Calculated properties

Task: estimate the HSE06+D3 result for tavorite lithium vanadium fluorophosphate (element: Li).
Answer: average lithium binding energy 4.07 eV, V_avg for 100% Li extraction 4.07 V, Li-induced volumetric strain with respect to the empty framework 7.6 % and calculated bandgap after full lithium extraction 2.87 eV

Task: estimate the r2SCAN+U+rVV10 result for V3LiO6 (P1) (element: Li).
Answer: average lithium binding energy 3.39 eV, V_avg for 100% Li extraction 3.39 V, Li-induced volumetric strain with respect to the empty framework 1.6 % and E_hull of the fully Li-depleted phase (that phase excluded from the hull) 99 meV/atom